An I atom occupying a Se lattice site (ISe) (next to 3 Cu and 3 Hf) in HfCu<sub>2</sub>Se<sub>3</sub> [P-1] (substitution level 1/12) was studied in MS-B86bl (remark: doubtful: it includes the strain energy of another functional's geometry), where its substitutional energy equals 1.82 eV.
Within optB88-vdW, a Sr atom occupying a Ca lattice site (SrCa) in BiPd<sub>6</sub>Ca [P4/mmm] (substitution level 1/4) (remark: doubtful: it includes the strain energy of another functional's geometry) is found to have a substitutional energy of 0.71 eV.
Within r²SCAN+rVV10, Cr substituting for Fe in cubic BaFeO3 [Pm-3m] (1 in 7) (remark: doubtful: it includes the strain energy of another functional's geometry) is found to have a substitutional energy of -2.29 eV.
A Pb atom occupying a Si lattice site (PbSi) (site 1 of 9) in SnGe<sub>6</sub>Si<sub>9</sub> [Pm] (substitution level 1/18) was studied in PBEsol, where its substitutional energy equals 1.03 eV.